[SCAN+rVV10] MgTi2O4 (I41/amd): N(E) within ~0.4 eV of EF = 0.579 states/eV per atom
[hybrid DFT (HSE06)] tetragonal La4RhPd (No. 124), neutral palladium vacancy, 24-atom cell: N(E) within ~0.4 eV of EF = 1.006 states/eV per atom
[r2SCAN+rVV10] trigonal Sr3Fe2SnO9 (No. 147), neutral iron vacancy, 45-atom cell: N(E) within ~0.4 eV of EF = 0.151 states/eV per atom, spin polarisation near the Fermi level = 28.32 %, net magnetic moment of the simulation cell (spin only) = 16.01 μB, max. atomic spin moment ms = 2.935 μB
[DFT-PBEsol] monoclinic NbVAu10 (No. 12) (remark: not the ground state): N(E) within ~0.4 eV of EF = 0.741 states/eV per atom, spin polarisation near the Fermi level = 18.11 %, shear modulus (VRH average) = 35.24 GPa, modulus of elasticity (Hill average) = 98.96 GPa, maximum zone-centre vibrational frequency of the computational cell = 188.0 cm⁻¹, max. atomic spin moment ms = 2.293 μB
[LAK] D019 WIr3 (P63/mmc), Y substituting for W, 16.7% Y: N(E) within ~0.4 eV of EF = 0.438 states/eV per atom
[MS-B86bl] Pt3TaTeSe7, sheet: N(E) within ~0.4 eV of EF = 0.398 states/eV per atom
[MVS] tetragonal Ir3PtAl4 (No. 123), neutral aluminum antisite on the platinum site, 32-atom cell: N(E) within ~0.4 eV of EF = 0.218 states/eV per atom
[DFT-PBEsol] tetragonal TaNbMo2 (No. 123), tungsten at the molybdenum position, 6.25% W: N(E) within ~0.4 eV of EF = 0.666 states/eV per atom
[DFT (r2SCAN)] monoclinic CuMn2Sn2 (No. 13): N(E) within ~0.4 eV of EF = 0.528 states/eV per atom, spin polarisation near the Fermi level = -30.38 %, max. atomic spin moment ms = 3.596 μB
[DFT-PBEsol] orthorhombic AgCu7 (No. 69), cobalt at the copper position (site 2 of 3), 1 in 28: N(E) within ~0.4 eV of EF = 0.376 states/eV per atom, spin polarisation near the Fermi level = -17.42 %, max. atomic spin moment ms = 1.016 μB
[r2SCAN+SOC] orthorhombic Zr2Zn3Ga3 (No. 47), silicon at the gallium position (next to 2 Ga, 6 Zn and 4 Zr), 1 in 12: N(E) within ~0.4 eV of EF = 0.247 states/eV per atom
[HISS] MgInAl (I4mm): N(E) within ~0.4 eV of EF = 0.382 states/eV per atom
[DFT-PBEsol] cubic NbRu2Al (No. 225), zirconium at the niobium position, 1 in 8: N(E) within ~0.4 eV of EF = 0.279 states/eV per atom
[OFR2] monoclinic HfTaNb (No. 8): N(E) within ~0.4 eV of EF = 1.269 states/eV per atom
[r2SCAN+rVV10] tetragonal Zr8C4O (No. 115), neutral carbon vacancy (site 1 of 3), 26-atom cell: N(E) within ~0.4 eV of EF = 0.522 states/eV per atom
[hybrid DFT (HSE06)] monoclinic Lu4B3C4 (No. 10), neutral lutetium vacancy (11-fold site), 44-atom cell: N(E) within ~0.4 eV of EF = 0.152 states/eV per atom
[DFT (LDA)] orthorhombic Sc4Pt3Ge (No. 25): N(E) within ~0.4 eV of EF = 0.696 states/eV per atom
[DFT (r2SCAN)] monoclinic TaAlB (No. 15), gallium at the boron position, 1 in 10: N(E) within ~0.4 eV of EF = 0.329 states/eV per atom
[hybrid DFT (HSE06)] orthorhombic ZrV2WN2 (No. 51): N(E) within ~0.4 eV of EF = 0.362 states/eV per atom
[hybrid DFT (HSE06)] tetragonal NbNi2Al (No. 123), gold at the nickel position, 25% Au: N(E) within ~0.4 eV of EF = 0.543 states/eV per atom
[r2SCAN+rVV10+SOC] NbSe2 (P63/mmc), Hf substituting for Nb (site 1 of 2), 1 in 12: N(E) within ~0.4 eV of EF = 0.587 states/eV per atom
[DFT (LDA)] cubic Hf4Co7Ge6 (No. 229), nickel at the cobalt position (6-fold site), 14.3% Ni: N(E) within ~0.4 eV of EF = 0.581 states/eV per atom
[r2SCAN+D3(BJ)-ATM] hexagonal YCuSi (No. 194), neutral copper vacancy, 24-atom cell: N(E) within ~0.4 eV of EF = 0.369 states/eV per atom
[DFT-PBEsol] tetragonal Sc2Pt8As (No. 123), phosphorus at the arsenic position, 1 in 4: N(E) within ~0.4 eV of EF = 0.409 states/eV per atom
[SG4] rhombohedral V3Mo4 (No. 148): N(E) within ~0.4 eV of EF = 0.761 states/eV per atom
[DFT (r2SCAN)] hexagonal Sc2PdGa3 (No. 194), neutral interstitial hydrogen atom, 36-atom cell: N(E) within ~0.4 eV of EF = 0.683 states/eV per atom
[DFT-PBEsol] monoclinic C2SiGe5 (No. 6): N(E) within ~0.4 eV of EF = 0.080 states/eV per atom, mixing energy relative to CSi3 and CGe3 in the Pmmn structure = 3.105 meV/atom
[DFT-PBEsol] trigonal BaScIrO6 (No. 149), neutral interstitial lithium atom, 27-atom cell (remark: doubtful): N(E) within ~0.4 eV of EF = 0.470 states/eV per atom, spin polarisation near the Fermi level = 13.43 %, net magnetic moment of the simulation cell (spin only) = 2.292 μB, max. atomic spin moment ms = 0.901 μB
[DFT (r2SCAN)] trigonal Zr6AuSn2 (No. 157), neutral zirconium vacancy (13-fold site), 27-atom cell: N(E) within ~0.4 eV of EF = 0.993 states/eV per atom
[PBEsol+SOC] C15 TaCo2: N(E) within ~0.4 eV of EF = 1.489 states/eV per atom, max. atomic spin moment ms = 0.362 μB, largest single-atom μ_orb (magnitude) = 0.040 μB
[DFT (r2SCAN)] rhombohedral FeGa (No. 166): N(E) within ~0.4 eV of EF = 0.468 states/eV per atom, spin polarisation near the Fermi level = -54.06 %, max. atomic spin moment ms = 2.596 μB
[rev-vdW-DF2] CaCu2Ge (P63/mmc), neutral B interstitial, 32-atom cell: N(E) within ~0.4 eV of EF = 0.360 states/eV per atom